| Formula | Symmetry | Case | Method | Remark | Result |
|---|---|---|---|---|---|
| lutetium magnesium zirconium sulfide Lu2MgZrS6 | C2/m | - | r²SCAN | - | calculated min. direct gap 2.05 eV |
| Cr3SnC6SbTe2 | P3m1 | - | r²SCAN | - | product of bulk resistivity and electron mean free path 31.6 10⁻¹⁶ Ω m²; best-axis resistivity scaling figure of merit ρ_0 × λ 21.0 10⁻¹⁶ Ω m²; signed spin polarisation of the current (majority +, minority −) 0.00 % |
| barium ruthenium copper arsenide Ba2Ru2Cu4As5 | I4/mmm | - | r²SCAN | - | incompressibility 77 GPa |
| Lu12Zr11PO41N | Cm | (101) surface | r²SCAN | - | surface energy γ 1.29 J m⁻² |
| NaTh2O2Te2Cl | I4/mmm | - | r2SCAN+rVV10 | - | average volume per atom 24.7 Å³/atom |
| Ga3AlSbAs3 | P3m1 | - | r2SCAN+rVV10 | - | formation energy from the elements -0.38 eV atom⁻¹ |
| vanadium nitride V9N4 | R-3m | (01-12) face | r²SCAN | - | surface energy γ 2.84 J m⁻² |
| Y2ZnSe4 spinel | - | - | r²SCAN | - | mass per unit volume 4.93 g/cm^3; formation energy ΔE_cp relative to the most competing phases 49 meV atom⁻¹; atomization energy per atom 4.60 eV atom⁻¹ |
| Ag16Hg7PdGe8S32 | P1 | - | r2SCANh | - | formation energy from the elements -0.32 eV atom⁻¹ |
| indium titanium nitride In2Ti4N3 | R-3m | - | r²SCAN | - | mass per unit volume 6.49 g/cm^3; formation energy ΔE_cp relative to the most competing phases 31 meV atom⁻¹; atomization energy per atom 5.59 eV atom⁻¹; density of states at the Fermi energy 0.37 per eV per atom |
| potassium lead titanium oxide K2Pb2Ti2O7 | P-3 | - | r²SCAN | - | average volume per atom 18.8 Å³/atom |
| intermetallic Th4RhSn4 | P-43m | (310) face | r²SCAN | - | work function 3.82 eV |
| Ir5B2P | I4/mcm | - | r²SCAN | - | average volume per atom 12.7 Å³/atom |
| indium gallium arsenide InGaAs2 | I-42d | - | r²SCAN | - | formation energy from the elements -0.41 eV atom⁻¹ |
| actinium osmium nitride Ac2OsN3 | Immm | (110) face | r2SCAN+rVV10 | - | work function 2.88 eV |
| sodium tantalum oxide Na3TaO4 | Pnma | - | r2SCAN+rVV10 | - | total magnetic moment per atom 0.00 Bohr magnetons per atom |
| cobalt oxide Co2O3 | C2/m | - | r2SCAN+U+rVV10 | - | G 45 GPa; E 116 GPa |
| PbSbF7 | P-1 | - | r²SCAN | - | G 15 GPa; E 38 GPa |
| Ba9Ge4O | I4/m | - | r²SCAN | - | incompressibility 27 GPa |
| Sr2CaNiCu2 | Cmcm | (010) surface, no spin | r²SCAN | - | work function 2.25 eV |
| Sc6GeTe5 | C2/m | - | r2SCAN+rVV10 | - | particle elongation (Gibbs–Wulff construction) 1.02; equilibrium morphology flatness 1.01; relative area of the most exposed facet family in the Wulff construction 60 %; area-averaged γ of the equilibrium crystal shape (ECS) 0.65 J m⁻²; formation energy ΔE_f for a 5 nm crystallite -1.168 eV atom⁻¹; sphericity of the Wulff shape 0.83 |
| orthorhombic NdCoO3 | - | - | r²SCAN | 4f moments left out | total magnetic moment per atom 0.00 Bohr magnetons per atom |
| Tm3AlO6 | P21/c | - | HSE | 4f levels left out | calculated min. direct gap 6.92 eV; calculated band gap with SOC 6.88 eV |
| MoRe2B | Cmcm | - | GGA-PBEsol | - | incompressibility 365 GPa |